DFT results

r2SCAN predicts that ordered Zr$_{0.25}$Ti$_{0.75}$SiO$_{4}$ [C2] has a heat of formation of -3.12 eV atom⁻¹.